compound & symmetry & system & theory & result \\
\hline
MoCoPt2 & P4/mmm & - & r2SCAN meta-GGA & shear modulus 118 GPa; E 306 GPa \\
Pb3SnTe4(12-38) slab & R-3m & - & r2SCAN+rVV10 & specific surface energy 0.39 J/m2 \\
Hg2CdSe2S(51-2) slab & Cm & - & r2SCAN+rVV10 & specific surface energy 0.38 J/m2 \\
Bi2CuO4 (copper bismuthate) & P4/ncc & species: O2 & r2SCAN meta-GGA & energy required to liberate one O2 molecule 3.44 eV per molecule; mass loss as O2 in the first decomposition step 2.9 % \\